First-principles data

Compound & Symmetry & Case & Method & Remark & Result \\
\hline
GeSi6C7 & Imm2 & - & r2SCAN & - & enthalpy of formation -0.26 eV/atom \\
Co₅Pd₃ & R3m & no spin & PBEsol & - & cell volume per atom 11.8 Å3/atom \\
HISTi & R3m & - & PBEsol+DMFT & - & largest persistent d-electron local moment in the paramagnet 0.041 μB; largest instantaneous d-electron local moment 1.524 μB \\
HfN₃Ti₂ & C2/m & +0.5% biaxial strain in the (010) plane & PET-OMat-S (machine-learned potential) & - & strain energy per atom 0.850 meV per atom; mean in-plane stress σ_∥ (positive = tensile) 2.595 GPa \\
Bi₂O₇Si₂ & C2/m & +1% biaxial strain in the (001) plane, other dimensions held & DD-r²SCANH & - & calculated smallest direct gap 4.310 eV \\
C₂CuF₆O₆S₂ & P1̄ & - & PBEsol+SOC & - & net magnetic moment μ 0.06 μ_B/atom \\
CClN & I4mm & at 6 GPa & RS-DDH & - & calculated smallest direct gap 7.325 eV \\
C₇H₃IN₄ & P2₁ & at 1.5 GPa & BEEF-vdW & doubtful & conduction-band effective mass 5.25 m0 \\
Al₄Pt₂W & R3̄m & - & HSE06 & - & calculated energy band gap 0.00 eV \\
Ba₃HfMn₂O₉ & P3̄m1 & +3% shear strain between [0001] and [11-20] & r2SCAN & - & maximum spin magnetic moment on a single atom 2.761 μB; strain energy per atom 3.969 meV per atom; τ 3.346 GPa \\
AuLiP₂Sr₂ & Pmm2 & - & HISS+SOC & - & calculated smallest direct gap 0.332 eV \\
HfNaTe₄Ti & Cm & - & r2SCAN & - & enthalpy of formation -0.96 eV/atom \\
C10H6Te2 & P-1 & -2.4% biaxial strain in the (001) plane & rVV10 & - & strain energy per atom 1.283 meV per atom; mean in-plane stress σ_∥ (positive = tensile) -0.862 GPa \\
ordered Ba₀.₂₅Sr₀.₇₅O & Pm3̄m & - & evGW@r²SCAN & - & calculated energy band gap 4.78 eV \\
InNi₂Pd & P4/mmm & +2% biaxial strain in the (001) plane & CHGNet 0.3.0 (machine-learned potential) & - & cell volume per atom 14.4 Å3/atom \\
AgBiBr₆Cs₂ & Fm3̄m & +1.2% biaxial strain in the (001) plane & PBEsol & - & m_h* (harmonic average over directions) 0.332 m0; strain energy per atom 1.380 meV per atom; mean in-plane stress σ_∥ (positive = tensile) 0.536 GPa \\